DFT results

With r2SCAN meta-GGA, we obtain for silicon-vacancy-assisted migration of silicon-site boron in 4H-carborundum (path: the lowest for long-range travel within one plane, charge 0) (remark: a rival form or path lies close; the supercell may bias an open shell's anisotropy; not checked against measurements) a diffusion barrier at -1.5% volume change under isotropic (hydrostatic) strain of 6.661 eV, a diffusion barrier at +1.5% volume change under isotropic (hydrostatic) strain of 6.068 eV, a migration energy at -2% biaxial strain in the (001) plane of 6.863 eV, a migration energy at +2% biaxial strain in the (001) plane of 5.795 eV, a minimum hopping barrier among orientations at ε = -1% under uniaxial stress σ ∥ [100] of 6.455 eV and a minimum hopping barrier among orientations at ε = +1% under uniaxial stress σ ∥ [100] of 6.174 eV.
With GGA-PBEsol, we obtain for Mg migration by the vacancy mechanism in W (Im-3m) (path: the lowest for long-range travel, on W's site, paired with a vacancy of W) (remark: this method missed its lab check) a diffusion barrier at -1.5% volume change under isotropic (hydrostatic) strain of 1.793 eV, a diffusion barrier at +1.5% volume change under isotropic (hydrostatic) strain of 1.754 eV, an E_m at -2% biaxial (110) in-plane strain, most favourable orientation of 1.706 eV, an E_m at +2% biaxial (110) in-plane strain, most favourable orientation of 1.692 eV, a minimum hopping barrier among orientations at ε = -1% under uniaxial stress σ ∥ [100] of 1.768 eV and a minimum hopping barrier among orientations at ε = +1% under uniaxial stress σ ∥ [100] of 1.759 eV.
With r2SCAN meta-GGA, we obtain for Li(i) migration in diamond cubic elemental silicon (Fd-3m) (path: the lowest for long-range travel, charge +1) (remark: this method missed its lab check) a diffusion barrier at -1.5% volume change under isotropic (hydrostatic) strain of 0.677 eV, a diffusion barrier at +1.5% volume change under isotropic (hydrostatic) strain of 0.628 eV, an E_m at -2% biaxial (001) in-plane strain, most favourable orientation of 0.692 eV, an E_m at +2% biaxial (001) in-plane strain, most favourable orientation of 0.609 eV, a minimum hopping barrier among orientations at ε = -1% under uniaxial stress σ ∥ [110] of 0.649 eV and a minimum hopping barrier among orientations at ε = +1% under uniaxial stress σ ∥ [110] of 0.630 eV.
With r2SCAN meta-GGA, we obtain for Cr(i) migration in hafnium zirconate (Pc) (an ordered alloy, path: the lowest for long-range travel along one line, charge 0) (remark: a change of spin could lower the barrier; a rival form or path lies close; the supercell may bias an open shell's anisotropy; not checked against measurements) a diffusion barrier at -1.5% volume change under isotropic (hydrostatic) strain of 2.599 eV, a diffusion barrier at +1.5% volume change under isotropic (hydrostatic) strain of 2.363 eV, a migration energy at -2% biaxial strain in the (001) plane of 2.817 eV, a migration energy at +2% biaxial strain in the (001) plane of 2.076 eV, a migration energy at -1% strain under uniaxial stress along [100] of 2.583 eV and a migration energy at +1% strain under uniaxial stress along [100] of 2.370 eV.
With GGA-PBEsol, we obtain for B migration by the vacancy mechanism in NiSi2 (Fm-3m) (path: the lowest for long-range travel, on Si's site, paired with a vacancy of Si) (remark: not checked against measurements) a diffusion barrier at -1.5% volume change under isotropic (hydrostatic) strain of 1.324 eV, a diffusion barrier at +1.5% volume change under isotropic (hydrostatic) strain of 1.349 eV, an E_m at -2% biaxial (001) in-plane strain, most favourable orientation of 1.268 eV, an E_m at +2% biaxial (001) in-plane strain, most favourable orientation of 1.284 eV, a minimum hopping barrier among orientations at ε = -1% under uniaxial stress σ ∥ [100] of 1.333 eV and a minimum hopping barrier among orientations at ε = +1% under uniaxial stress σ ∥ [100] of 1.332 eV.
Calculations on W(i) migration in ferroelectric orthorhombic hafnium(IV) oxide (path: the lowest for long-range travel along one line, charge +2) with r2SCAN meta-GGA (remark: a rival form or path lies close; a doubtful electronic state; not checked against measurements) yield a diffusion barrier at -1.5% volume change under isotropic (hydrostatic) strain of 2.773 eV, a diffusion barrier at +1.5% volume change under isotropic (hydrostatic) strain of 2.877 eV, a migration energy at -2% biaxial strain in the (001) plane of 2.436 eV, a migration energy at -1% strain under uniaxial stress along [100] of 2.825 eV and a migration energy at +1% strain under uniaxial stress along [100] of 2.847 eV.
With RPBE, we obtain for vacancy-mediated iron self-diffusion in alpha-elemental iron (path: a nearest-neighbour hop) (remark: this method missed its lab check) a diffusion barrier at -1.5% volume change under isotropic (hydrostatic) strain of 0.669 eV, a diffusion barrier at +1.5% volume change under isotropic (hydrostatic) strain of 0.627 eV, an E_m at -2% biaxial (110) in-plane strain, most favourable orientation of 0.598 eV, an E_m at +2% biaxial (110) in-plane strain, most favourable orientation of 0.532 eV, a minimum hopping barrier among orientations at ε = -1% under uniaxial stress σ ∥ [100] of 0.654 eV and a minimum hopping barrier among orientations at ε = +1% under uniaxial stress σ ∥ [100] of 0.645 eV.
Calculations on rhodium-vacancy-assisted migration of rhodium-site vanadium in fcc elemental rhodium (path: the lowest for long-range travel) with GGA-PBEsol (remark: a rival form or path lies close; this method missed its lab check) yield a diffusion barrier at -1.5% volume change under isotropic (hydrostatic) strain of 1.808 eV, a diffusion barrier at +1.5% volume change under isotropic (hydrostatic) strain of 1.666 eV, an E_m at -2% biaxial (111) in-plane strain, most favourable orientation of 1.765 eV, an E_m at +2% biaxial (111) in-plane strain, most favourable orientation of 1.511 eV, a minimum hopping barrier among orientations at ε = -1% under uniaxial stress σ ∥ [100] of 1.710 eV and a minimum hopping barrier among orientations at ε = +1% under uniaxial stress σ ∥ [100] of 1.637 eV.